Calculated properties

1. InN (0001) face covered with adsorbed hydrogen, reaction GaCH3(g) + H* → GaH(CH3)* (insertion in a surface bond) at a surface In atom, H on three top atoms in four, 1.30 nm² cell: transition-state theory on r2SCAN+rVV10 (remark: not checked against measurements) log10 of the rate constant of crossing the barrier in s⁻¹ (from the adsorbed state, 400 °C) 5.7, log10 of the rate constant of crossing the barrier in s⁻¹ (from the adsorbed state, 550 °C) 7.0, log10 of the rate constant of crossing the barrier in s⁻¹ (from the adsorbed state, 700 °C) 7.9
2. a-SiO<sub>2</sub> slab with a surface OH concentration of 4.1 per nm², reaction O-H* + SiH2Me2 → O-SiHMe2* + H2 (first ligand exchange), 1.45 nm² cell: transition-state theory on rev-vdW-DF2//r2SCAN+rVV10 (remark: r2SCAN+rVV10 missed its lab check on barriers; one patch of a glass that a learned potential made) log10 of the rate constant of crossing the barrier in s⁻¹ (from the adsorbed state, 300 °C) 0.2, log10 of the rate constant of crossing the barrier in s⁻¹ (from the adsorbed state, 400 °C) 2.0
3. TiN(111), with a full layer of NH in the places of the next N, reaction N-TiCl3* + NH3 → N-TiCl2(NH2)* + HCl (co-reactant's ligand exchange; following N-H* + TiCl4 → N-TiCl3* + HCl; the grafted Ti is bonded to one N and two NH of the surface), 0.93 nm² cell: transition-state theory on rev-vdW-DF2//r2SCAN+rVV10 (remark: r2SCAN+rVV10 missed its lab check on barriers; a lower path may exist; the products lie above the transition state) log10 of the rate constant of crossing the barrier in s⁻¹ (from the adsorbed state, 300 °C) 0.6, log10 of the rate constant of crossing the barrier in s⁻¹ (from the adsorbed state, 400 °C) 2.4
4. otherwise clean Si(001)-2×1, reaction SnH2* → SnH* + H* (decomposition of an adsorbed fragment; the group's H moves to a surface Si atom that is two bonds from its site) bridging the two atoms of one dimer (Si and Si), 2.36 nm² cell: transition-state theory on HSE06-D3(BJ)//r2SCAN+rVV10 (remark: r2SCAN+rVV10 missed its lab check on barriers; the path was followed in a higher electronic state) log10 of the rate constant of crossing the barrier in s⁻¹ (400 °C) 8.5, log10 of the rate constant of crossing the barrier in s⁻¹ (600 °C) 9.5, log10 of the rate constant of crossing the barrier in s⁻¹ (800 °C) 10.1, log10 of the rate constant of crossing the barrier in s⁻¹ (1000 °C) 10.5
5. fully strained Si<sub>0.5</sub>Ge<sub>0.5</sub>(001)-(2×1) on the Si lattice, H-covered, in-plane strain −2.0%, reaction H* + H* → H2(g) (recombinative desorption) at the two atoms of one dimer (Si-H and Si-H), 2.36 nm² cell: transition-state theory on ωB97M-V//r2SCAN+rVV10 with a CCSD(T) cluster correction (remark: r2SCAN+rVV10 missed its lab check on barriers; one random arrangement of the alloy) log10 of the rate constant of crossing the barrier in s⁻¹ (400 °C) -8.0, log10 of the rate constant of crossing the barrier in s⁻¹ (600 °C) -3.0, log10 of the rate constant of crossing the barrier in s⁻¹ (800 °C) 0.1, log10 of the rate constant of crossing the barrier in s⁻¹ (1000 °C) 2.2
6. Ge(100)-(2×1)-H with singly H-terminated dimer atoms, reaction Ge-H* + AlMe2(OiPr) → Ge-AlMe(OiPr)* + CH4 (ligand exchange on a hydrogen-ended surface), 1.28 nm² cell: transition-state theory on r2SCAN+rVV10 (remark: not checked against measurements) log10 of the rate constant of crossing the barrier in s⁻¹ (from the adsorbed state, 100 °C) 0.4, log10 of the rate constant of crossing the barrier in s⁻¹ (from the adsorbed state, 200 °C) 3.1, log10 of the rate constant of crossing the barrier in s⁻¹ (from the adsorbed state, 300 °C) 4.8, log10 of the rate constant of crossing the barrier in s⁻¹ (from the adsorbed state, 400 °C) 6.0
7. hydroxyl-covered α-Al<sub>2</sub>O<sub>3</sub>(0001) surface bearing 15.3 bridging OH groups nm⁻², reaction O-AlMeCl* + H2O → O-AlCl(OH)* + CH4 (co-reactant's ligand exchange; following O-H* + AlMe2Cl → O-AlMeCl* + CH4; the grafted Al is bonded to one O and two OH of the surface), 1.37 nm² cell: transition-state theory on rev-vdW-DF2//r2SCAN+rVV10 (remark: r2SCAN+rVV10 missed its lab check on barriers) log10 of the rate constant of crossing the barrier in s⁻¹ (from the adsorbed state, 300 °C) 6.8, log10 of the rate constant of crossing the barrier in s⁻¹ (from the adsorbed state, 400 °C) 7.5
8. otherwise bare GaN(10-10), reaction C2H5* + H* → C2H6(g) (recombinative desorption) at two bonded surface atoms (Ga-C2H5 and N-H), 1.32 nm² cell: transition-state theory on HSE06-D3(BJ)//r2SCAN+rVV10 (remark: r2SCAN+rVV10 missed its lab check on barriers) log10 of the rate constant of crossing the barrier in s⁻¹ (700 °C) 1.3, log10 of the rate constant of crossing the barrier in s⁻¹ (900 °C) 3.4, log10 of the rate constant of crossing the barrier in s⁻¹ (1100 °C) 4.9
9. otherwise clean 2×1-reconstructed Si(001) with one C atom at the closest like top site that shares no bond with the site, reaction SiH3* → SiH2* + H* (decomposition of an adsorbed fragment; the group's H moves to a surface Si atom that is three or more bonds from its site, and its Si atom bonds to a surface Si atom that is bonded to its site) at the two atoms of one dimer (Si-SiH3 and Si-H), 2.36 nm² cell: transition-state theory on HSE06-D3(BJ)//r2SCAN+rVV10 (remark: r2SCAN+rVV10 missed its lab check on barriers; a bare dimer is flat rather than buckled in some state; a lower path may exist; a spin crossing wasn't calculated; a structure isn't fully relaxed; its electronic state is in doubt) log10 of the rate constant of crossing the barrier in s⁻¹ (400 °C) 4.4, log10 of the rate constant of crossing the barrier in s⁻¹ (600 °C) 6.2, log10 of the rate constant of crossing the barrier in s⁻¹ (800 °C) 7.4, log10 of the rate constant of crossing the barrier in s⁻¹ (1000 °C) 8.2
10. OH-covered bixbyite In<sub>2</sub>O<sub>3</sub>(111), bridging OH site density 3.4 per nm², reaction O-H* + InMe3 → O-InMe2* + CH4 (first ligand exchange), 1.78 nm² cell: transition-state theory on HSE06-D3(BJ)//r2SCAN+rVV10 (remark: r2SCAN+rVV10 missed its lab check on barriers) log10 of the rate constant of crossing the barrier in s⁻¹ (from the adsorbed state, 100 °C) 2.5, log10 of the rate constant of crossing the barrier in s⁻¹ (from the adsorbed state, 200 °C) 4.8, log10 of the rate constant of crossing the barrier in s⁻¹ (from the adsorbed state, 300 °C) 6.2, log10 of the rate constant of crossing the barrier in s⁻¹ (from the adsorbed state, 400 °C) 7.2